Simulation summary

Hf<sub>2</sub>TiC<sub>3</sub> (Cmmm) was studied in PBEsol, where its V/N equals 11.5 Å³/atom.